Calculated properties

## TaNb in Cmmm, on the lattice of TaMo
PBEsol results
mean distance to the nearest neighbour: 2.732 Å
mean distance from the Nb site to its 8 nearest neighbours: 2.770 Å

## Zn3O4 in Fd-3m, +2.4% biaxial strain in the (111) plane, other dimensions held
PBEsol results
mean distance to the nearest neighbour: 2.001 Å
shortest distance from Zn to its first shell of neighbours: 1.968 Å
longest distance from Zn to its first shell of neighbours: 2.065 Å

## Hf3ZrN4 in Cmmm, +1.5% biaxial strain in the (001) plane, other dimensions held
PBEsol results
mean distance to the nearest neighbour: 2.258 Å
shortest distance from N to its first shell of neighbours: 2.237 Å
longest distance from N to its first shell of neighbours: 2.321 Å

## SbTaC2 in R3m, on the lattice of SbVC2
PBE+D3(BJ) results
mean distance to the nearest neighbour: 2.062 Å
mean distance from the Ta site to its 4 nearest neighbours: 2.020 Å

## F1 Mo1 Sb1 in P-6m2, cell parameters taken from MoAsF
PBE+D3(BJ) results
mean distance to the nearest neighbour: 2.552 Å
mean distance from the Sb site to its 9 nearest neighbours: 2.852 Å

## Ag3Cd in P63/mmc, +1.5% uniaxial strain along [0001], other dimensions held
PBEsol results
mean distance to the nearest neighbour: 2.883 Å
shortest distance from Cd to its first shell of neighbours: 2.901 Å
longest distance from Cd to its first shell of neighbours: 2.945 Å

## Cd3 Mg5 S8 in P222, ε = +1% along [100], all other strain components zero
PBEsol results
mean distance to the nearest neighbour: 2.468 Å
shortest distance from S to its first shell of neighbours: 2.452 Å
longest distance from S to its first shell of neighbours: 2.532 Å

## PbCdSnTe4 in R3m, -4.5% uniaxial strain along [0001], other dimensions held
rev-vdW-DF2 results
mean distance to the nearest neighbour: 3.027 Å
shortest distance from Pb to its first shell of neighbours: 3.163 Å
longest distance from Pb to its first shell of neighbours: 3.175 Å

## Ga1 In1 S1 Se1 in P-6m2, (0001)-plane biaxial strain: +1.5%, cell clamped out of plane
PBE+D3(BJ) results
mean distance to the nearest neighbour: 2.525 Å
shortest distance from In to its first shell of neighbours: 2.624 Å
longest distance from In to its first shell of neighbours: 2.787 Å

## Ge1 S2 Sn1, nanosheet, cell parameters taken from SnGeSe2
PBEsol results
mean distance to the nearest neighbour: 2.455 Å
height between the outermost atoms: 2.580 Å
mean distance from the S site to its first shell of neighbours: 2.738 Å

## TaNb2C3 in Immm, on the lattice of TaNb2N3
PBEsol results
mean distance to the nearest neighbour: 2.183 Å
mean distance from the C site to its 6 nearest neighbours: 2.191 Å

## Cu1 O3 Pt2 in I4/mmm, cell parameters taken from CuNi2O3
PBE results
mean distance to the nearest neighbour: 2.036 Å
mean distance from the Pt site to its 6 nearest neighbours: 2.100 Å

## 2H-SnS2 in P-3m1, (0001)-plane biaxial strain: +1%, cell clamped out of plane
PBE+D3(BJ) results
mean distance to the nearest neighbour: 2.595 Å
shortest distance from Sn to its first shell of neighbours: 2.595 Å
longest distance from Sn to its first shell of neighbours: 2.595 Å

## Cu1 O1 in P4_2/mmc, (100)-plane biaxial strain: +4.5%, cell clamped out of plane
PBEsol results
mean distance to the nearest neighbour: 1.990 Å
shortest distance from O to its first shell of neighbours: 1.981 Å
longest distance from O to its first shell of neighbours: 2.019 Å

## As2 Hg2 Sr1 in I4/mmm, cell parameters taken from BaHg2As2
PBEsol results
mean distance to the nearest neighbour: 2.871 Å
mean distance from the Sr site to its 16 nearest neighbours: 3.642 Å

## Ge2Bi3SbTe8, sheet, +3% biaxial strain in its plane
PBEsol results
mean distance to the nearest neighbour: 3.004 Å
height between the outermost atoms: 10.59 Å
shortest distance from Bi to its first shell of neighbours: 3.047 Å
longest distance from Bi to its first shell of neighbours: 3.269 Å